{"formula": "NiCo3La2Si4", "sg": "No. 115", "xc": "r2SCAN+rVV10", "density of states within about 0.4 eV of the Fermi level [states/eV per atom]": 0.605, "spin polarisation near the Fermi level [%]": 16.51, "largest spin moment on one atom [μB]": 1.207}
{"formula": "Ti3NbO8", "sg": "No. 25", "case": "N-on-O substitution (NO) (site 2 of 6), 1-in-16 replacement", "xc": "r2SCAN", "density of states within about 0.4 eV of the Fermi level [states/eV per atom]": 0.266}
{"formula": "NpSi3", "sg": "No. 123", "case": "neutral vacant Si site (VSi) (site 2 of 2), calculated in a cell of 32 atoms", "xc": "r2SCAN", "density of states within about 0.4 eV of the Fermi level [states/eV per atom]": 0.660, "spin polarisation near the Fermi level [%]": 0.35, "largest spin moment on one atom [μB]": 3.200}
{"formula": "YCa6Se8", "sg": "No. 225", "case": "neutral interstitial H atom (H_i), calculated in a cell of 30 atoms", "xc": "HSE06", "density of states within about 0.4 eV of the Fermi level [states/eV per atom]": 0.260}
{"formula": "Pt2Au4GaSn5", "sg": "P1", "case": "middle pair", "xc": "HSE06", "density of states within about 0.4 eV of the Fermi level [states/eV per atom]": 0.304}
{"formula": "CoPtGe2", "sg": "P21/m", "case": "Ru substituting for Co, 1 in 8", "xc": "vdW-DF2", "density of states within about 0.4 eV of the Fermi level [states/eV per atom]": 0.353}
{"formula": "Mo3TaSe8", "sg": "No. 6", "case": "As-on-Se substitution (AsSe) (site 7 of 8), 12.5% As doping", "xc": "optB88-vdW", "remark": "doubtful: the average over energy may be far from the value at the Fermi level itself, and can even change the other way", "density of states within about 0.4 eV of the Fermi level [states/eV per atom]": 0.468}
{"formula": "ZnLa2Ca", "sg": "No. 99", "xc": "vdW-DF-cx", "density of states within about 0.4 eV of the Fermi level [states/eV per atom]": 1.169}
{"formula": "Sn3PtBa", "sg": "No. 107", "case": "Ga-on-Sn substitution (GaSn) (8-fold site), 1-in-15 replacement", "xc": "PBEsol", "density of states within about 0.4 eV of the Fermi level [states/eV per atom]": 0.347}
{"formula": "Rh3Ir7", "sg": "No. 2", "case": "Fe-on-Rh substitution (FeRh) (next to 12 Ir), 1-in-9 replacement", "xc": "r2SCAN", "density of states within about 0.4 eV of the Fermi level [states/eV per atom]": 1.024, "spin polarisation near the Fermi level [%]": 2.76, "net spin moment of the cell [μB]": 3.007, "largest spin moment on one atom [μB]": 3.208}
{"formula": "Al8HgAg15", "sg": "No. 12", "xc": "PBEsol", "density of states within about 0.4 eV of the Fermi level [states/eV per atom]": 0.256}
{"formula": "Zn3Cu13", "sg": "No. 187", "case": "Ga-on-Zn substitution (GaZn) (site 1 of 2), 1-in-9 replacement", "xc": "BEEF-vdW", "density of states within about 0.4 eV of the Fermi level [states/eV per atom]": 0.282}
{"formula": "Ti2Co3Sn2", "sg": "R3m", "case": "Cu substituting for Co (site 3 of 3), 1 in 12", "xc": "PBEsol", "density of states within about 0.4 eV of the Fermi level [states/eV per atom]": 0.599, "spin polarisation near the Fermi level [%]": 19.59, "net spin moment of the cell [μB]": 2.099, "largest spin moment on one atom [μB]": 0.512}
{"formula": "Ni2Co7Fe", "sg": "No. 2", "xc": "r2SCAN", "density of states within about 0.4 eV of the Fermi level [states/eV per atom]": 0.858, "spin polarisation near the Fermi level [%]": -70.19, "largest spin moment on one atom [μB]": 2.959}
{"formula": "TiWMo2Si8", "sg": "P4/mmm", "xc": "r2SCAN+SOC", "density of states within about 0.4 eV of the Fermi level [states/eV per atom]": 0.208}
{"formula": "Sn3Ti5", "sg": "No. 193", "case": "Zr-on-Ti substitution (ZrTi) (15-fold site), 1-in-20 replacement", "xc": "r2SCAN", "density of states within about 0.4 eV of the Fermi level [states/eV per atom]": 0.818}